DFT results

## HfSiO4 [I41/amd], F on O's site next to N on O's site
HSE06 hybrid DFT results
remark: the host may rearrange around F_O–N_O(-2)
total spin moment for q = -2: 0 μ_B

## corundum (aluminum oxide), (C$_\text{Al}$–Va$_\text{O}$) defect complex
HSE06 hybrid DFT results
remark: C_Al–v_O(-2) can rearrange into a lower defect; C_Al–v_O can rearrange into a lower defect
total spin moment for q = -2: 1 μ_B

## wurtzite GaN [P63mc], Sc on Ga's site next to a vacancy of N
HSE06 hybrid DFT results
remark: another spin is within 0.1 eV
total spin moment for q = -1: 2 μ_B

## beta-silicon nitride, (B$_\text{Si}$–P$_\text{Si}$) defect complex
HSE06 hybrid DFT results
total spin moment for q = +1: 1 μ_B
total spin moment for q = 0: 0 μ_B
total spin moment for q = -2: 0 μ_B

## diamond-cubic germanium [Fd-3m, no. 227], (As$_\text{Ge}$–Si$_\text{Ge}$) defect complex
HSE06 hybrid DFT results
total spin moment for q = +1: 0 μ_B

## diamond cubic Si [Fd-3m], Zn on Si's site next to interstitial Si
HSE06 hybrid DFT results
remark: Zn_Si–Si_i(0) has rearranged away from the named sites
total spin moment for q = 0: 0 μ_B

## cubic indium(III) oxide, (Zn$_\text{In}$–Va$_\text{O}$) defect complex
HSE06 hybrid DFT results
total spin moment for q = +1: 0 μ_B

## zircon-type ZrSiO$_4$, (F$_\text{O}$–Va$_\text{Si}$) defect complex
HSE06 hybrid DFT results
remark: F_O–v_Si(+1) can rearrange into a lower defect; the host may rearrange around F_O–v_Si(+1); F_O–v_Si can rearrange into a lower defect
total spin moment for q = +1: 2 μ_B

## cubic yttria [Ia-3, no. 206], (Al$_\text{Y}$–Si$_\text{Y}$) defect complex
HSE06 hybrid DFT results
total spin moment for q = +2: 1 μ_B
total spin moment for q = +1: 0 μ_B
total spin moment for q = -1: 0 μ_B

## 4H-silicon carbide, (P$_\text{C}$–S$_\text{C}$) defect complex
HSE06 hybrid DFT results
total spin moment for q = +3: 0 μ_B
total spin moment for q = +2: 1 μ_B
total spin moment for q = +1: 0 μ_B
total spin moment for q = 0: 1 μ_B

## baddeleyite-type hafnia, (C$_\text{O}$–Li$_\text{i}$) defect complex
HSE06 hybrid DFT results
remark: the host may rearrange around C_O–Li_i(+7); C_O–Li_i(+7) may not be converged
total spin moment for q = +7: 0 μ_B

## cubic gallium arsenide, (Se$_\text{As}$–Si$_\text{Ga}$) defect complex
HSE06 hybrid DFT results
total spin moment for q = +2: 0 μ_B
total spin moment for q = 0: 0 μ_B

## w-aluminum nitride, (Sc$_\text{Al}$–H$_\text{i}$) defect complex
HSE06 hybrid DFT results
total spin moment for q = +1: 0 μ_B
total spin moment for q = -1: 0 μ_B

## cubic diamond (carbon), (As$_\text{C}$–Va$_\text{C}$) defect complex
HSE06 hybrid DFT results
total spin moment for q = +1: 2 μ_B
total spin moment for q = 0: 1 μ_B
total spin moment for q = -1: 0 μ_B

## low quartz (silica), (N$_\text{O}$–S$_\text{O}$) defect complex
HSE06 hybrid DFT results
remark: the host may rearrange around N_O–S_O(+2)
total spin moment for q = +2: 1 μ_B

## wurtzite zinc oxide, (In$_\text{Zn}$–In$_\text{Zn}$) defect complex
HSE06 hybrid DFT results
total spin moment for q = +2: 0 μ_B

## rhombohedral LAO, (Ca$_\text{La}$–Va$_\text{La}$) defect complex
HSE06 hybrid DFT results
remark: Ca_La–v_La(-4) may not be converged
total spin moment for q = -4: 0 μ_B

## monoclinic zirconium dioxide [P2$_1$/c, no. 14], (Y$_\text{Zr}$–Y$_\text{Zr}$) defect complex
HSE06 hybrid DFT results
total spin moment for q = 0: 0 μ_B
total spin moment for q = -2: 0 μ_B

## beta-gallium(III) oxide, point defect Cl$_\text{O}$
HSE06 hybrid DFT results
total spin moment for q = +1: 0 μ_B

## ordered Hf$_{0.5}$Zr$_{0.5}$O$_2$ [Pc, no. 7], (W$_\text{Hf}$–Va$_\text{O}$) defect complex, alloy in an ordered configuration
HSE06 hybrid DFT results
remark: another spin is within 0.1 eV
total spin moment for q = +2: 0 μ_B

## α-tin monoxide, (Y$_\text{Sn}$–Y$_\text{Sn}$) defect complex
HSE06 hybrid DFT results
total spin moment for q = +2: 0 μ_B
total spin moment for q = 0: 0 μ_B

## rutile titanium dioxide, (Ga$_\text{Ti}$–Mg$_\text{Ti}$) defect complex
HSE06 hybrid DFT results
remark: sensitive to the host's soft mode; the host may rearrange around Ga_Ti–Mg_Ti(+2)
total spin moment for q = +2: 3 μ_B

## hexagonal La2O3 [P-3m1], Ge on La's site next to interstitial H
HSE06 hybrid DFT results
total spin moment for q = +2: 0 μ_B

## 3C-gallium phosphide, (N$_\text{P}$–Va$_\text{P}$) defect complex
HSE06 hybrid DFT results
remark: N_P–v_P(-3) can rearrange into a lower defect; N_P–v_P can rearrange into a lower defect
total spin moment for q = -3: 0 μ_B

## B1 magnesium oxide, (F$_\text{O}$–F$_\text{O}$) defect complex
HSE06 hybrid DFT results
total spin moment for q = +2: 0 μ_B
total spin moment for q = 0: 0 μ_B

## rutile tin dioxide, (Sb$_\text{Sn}$–Ta$_\text{Sn}$) defect complex
HSE06 hybrid DFT results
total spin moment for q = +2: 0 μ_B

## sphalerite (zinc sulphide), (Ag$_\text{Zn}$–Al$_\text{Zn}$) defect complex
HSE06 hybrid DFT results
total spin moment for q = +1: 1 μ_B
total spin moment for q = 0: 0 μ_B

## rutile GeO2 [P42/mnm], Al on Ge's site next to N on O's site
HSE06 hybrid DFT results
total spin moment for q = -1: 1 μ_B
total spin moment for q = -2: 0 μ_B

## fluorite calcium fluoride, (O$_\text{F}$–Y$_\text{Ca}$) defect complex
HSE06 hybrid DFT results
remark: the host may rearrange around O_F–Y_Ca(+2)
total spin moment for q = +2: 0 μ_B

## 2H-WS2 [P63/mmc], W vacancy
HSE06 hybrid DFT results
remark: v_W(-3) may not be converged
total spin moment for q = -3: 1 μ_B

## wurtzite beryllium oxide, (Va$_\text{Be}$–Va$_\text{Be}$) defect complex
HSE06 hybrid DFT results
remark: v_Be–v_Be(+1) can rearrange into a lower defect; the host may rearrange around v_Be–v_Be(+1); v_Be–v_Be can rearrange into a lower defect; another spin is within 0.1 eV
total spin moment for q = +1: 3 μ_B

## zincblende Si$_{0.5}$Ge$_{0.5}$, (Sn$_\text{Ge}$–Va$_\text{Ge}$) defect complex, alloy in an ordered configuration
HSE06 hybrid DFT results
remark: Sn_Ge–v_Ge(0) can rearrange into a lower defect
total spin moment for q = 0: 0 μ_B